First-principles data

compound, symmetry, case, theory, energy difference ΔE with respect to the unstrained lattice [meV per atom], direction-averaged in-plane stress σip (positive for tension) [GPa]
ordered Hf0.5Zr0.5O2, No. 115, +0.8% equibiaxial strain in (110), PET-OMAD-S (machine-learned potential), 1.767, 3.124